With r²SCAN, we obtain for Rb4CaPu3O8 in #166 a heat of formation of -2.69 eV atom⁻¹.

Calculations on KAgPu2S4 in #63 with r²SCAN yield a heat of formation of -1.70 eV atom⁻¹.

With r²SCAN, we obtain for BaPdAu2In4 in #166 a heat of formation of -0.49 eV atom⁻¹.

Calculations on Sr3GaAs3 in #62 with r2SCAN+rVV10 yield a heat of formation of -1.23 eV atom⁻¹.

With r²SCAN, we obtain for ZnAlBS4 in #82 a heat of formation of -0.89 eV atom⁻¹.

Calculations on Y3VO6 in Cmc21 with r2SCAN+U yield a heat of formation of -3.54 eV atom⁻¹.

Calculations on Cs2PaTe3O12 in R-3m with r²SCAN yield a heat of formation of -1.83 eV atom⁻¹.

With r²SCAN, we obtain for Pd6AgAl in P4/mmm a heat of formation of -0.32 eV atom⁻¹.

With r²SCAN, we obtain for LiCd2(SeO3)2(OH) in #14 a heat of formation of -1.27 eV atom⁻¹.

Calculations on Ta3WRu2 in P4/mmm with r²SCAN yield a heat of formation of -0.33 eV atom⁻¹.

With r²SCAN, we obtain for SrV2TeO8 in #12 a heat of formation of -2.33 eV atom⁻¹.

With r²SCAN, we obtain for K2Ca(TeO3)2 in R-3m a heat of formation of -1.83 eV atom⁻¹.

Calculations on Rb2LuCuCl6 in #225 with r2SCAN+rVV10 yield a heat of formation of -2.13 eV atom⁻¹.

With r2SCAN+rVV10, we obtain for KLaPuCl6 in #163 a heat of formation of -2.48 eV atom⁻¹.

With r2SCAN+U, we obtain for BaNiMo2O8 in R-3 a heat of formation of -2.13 eV atom⁻¹.

With r²SCAN, we obtain for Sr3IrZn2 in Pnma a heat of formation of -0.31 eV atom⁻¹.